Calculated properties

1T-HfS₂ (P3̄m1), under uniaxial strain of +3% in the [11̄00] direction, other dimensions fixed; LDA; energy relative to the unstrained cell 8.000 meV/atom; uniaxial stress, positive in tension 4.294 GPa
ordered Hg₀.₄Cd₀.₆S₀.₈Se₀.₂ (R3m), ε_biax = +2% in the (0001) plane; PET-OMat-S (machine-learned potential); energy relative to the unstrained cell 5.868 meV/atom; mean in-plane stress, positive in tension 1.694 GPa
CaAg2GeS4 (I222), -0.75% uniaxial strain along [100]; AM05; energy relative to the unstrained cell 0.186 meV/atom; uniaxial stress, positive in tension -0.382 GPa
ordered MgSe₀.₁₂₅S₀.₁₂₅Te₀.₇₅ (Pm), -1% strain applied along the [010] axis; r2SCAN+D3(BJ); energy relative to the unstrained cell 0.389 meV/atom; uniaxial stress, positive in tension -0.409 GPa
Ba2SrCaS4 (P2/m), +2.25% uniaxial strain along [100], other dimensions held; r2SCAN; energy relative to the unstrained cell 3.791 meV/atom; uniaxial stress, positive in tension 1.818 GPa
NbCo₄Al (F4̄3m), under uniaxial strain of +1.5% in the [001] direction, other dimensions fixed; MACE-MPA-0 (machine-learned potential); energy relative to the unstrained cell 2.257 meV/atom; uniaxial stress, positive in tension 3.858 GPa
ordered Si₀.₃Ge₀.₇ (R3m), ε_biax = +2% in the (0001) plane; PET-OMat-S (machine-learned potential); energy relative to the unstrained cell 8.763 meV/atom; mean in-plane stress, positive in tension 2.939 GPa
MgZrN₂ (R3̄m), biaxially strained by -3% in the (0001) plane, cell otherwise fixed; PBEsol; energy relative to the unstrained cell 37.14 meV/atom; mean in-plane stress, positive in tension -18.40 GPa
ordered Ge₀.₆₂₅Si₀.₃₇₅ (R3m), -1.2% strain applied along the [112̄0] axis; r2SCAN; energy relative to the unstrained cell 1.537 meV/atom; uniaxial stress, positive in tension -1.910 GPa
rhombohedral Al₄C₃ (R3̄m), ε_biax = +1.5% in the (112̄0) plane; PET-OMAD-S (machine-learned potential); energy relative to the unstrained cell 5.187 meV/atom; mean in-plane stress, positive in tension 4.781 GPa
ZnPd₂Cu (Fm3̄m), biaxially strained by +1.6% in the (110) plane, cell otherwise fixed; CHGNet 0.3.0 (machine-learned potential); energy relative to the unstrained cell 6.180 meV/atom; mean in-plane stress, positive in tension 4.213 GPa
Cu₂GaBS₄ (I4̄), +3% strain applied along the [100] axis; PET-OMAD-S+D3(BJ) (machine-learned potential); energy relative to the unstrained cell 3.513 meV/atom; uniaxial stress, positive in tension 2.513 GPa
Ge2BiSbSe5 (Cm), +1% uniaxial strain along [100], other dimensions held; PBEsol; energy relative to the unstrained cell 0.602 meV/atom; uniaxial stress, positive in tension 0.730 GPa
NbAs (I4₁md), ε_biax = -1% in the (110) plane; LDA; energy relative to the unstrained cell 4.457 meV/atom; mean in-plane stress, positive in tension -4.435 GPa
CdZnS2 (R3m), -1.6% uniaxial strain along [0001]; r2SCAN; energy relative to the unstrained cell 1.785 meV/atom; uniaxial stress, positive in tension -1.508 GPa
ordered Ga₀.₅Al₀.₅N (P4̄m2), biaxially strained by +1.6% in the (001) plane, cell otherwise fixed; PBEsol; energy relative to the unstrained cell 7.166 meV/atom; mean in-plane stress, positive in tension 6.488 GPa